Calculated properties

ordered Cd0.2Zn0.8Se in I-4m2, tetragonal by LDA => formation energy from the elements -0.63 eV/atom
In2Ga2SSe3 in P3m1, trigonal by PET-OMat-S+D3(BJ) (machine-learned potential) => formation energy from the elements -0.53 eV/atom
ordered Sc0.5In0.5N in P3m1, trigonal by PET-MAD-S 1.6 (machine-learned potential) => formation energy from the elements -1.02 eV/atom
Ba2N2C2S2ICl in Pm by optB88-vdW => formation energy from the elements -1.21 eV/atom